| Compound | System | Functional | Remark | Smallest bond length d(Ru–Ru) [angstrom] | Largest bond length d(Ru–Ru) [angstrom] | r(Ru_surf–Cl_ads) [angstrom] |
|---|---|---|---|---|---|---|
| clean Ru(0001) | surface Ru atom (bonded to 9 Ru, and to Cl of the adsorbate; level with the adsorbate-free surface's top heavy atom; one of 8 alike) beside the adsorbed product of the step TiCl2* → TiCl* + Cl* (earlier: TiCl4 dissociates at its bond to Cl, then the fragment gives Cl to the face), θ = 0.99 nm⁻² | r²SCAN+rVV10 | the product may have lower forms | 2.57 | 2.73 | 2.51 |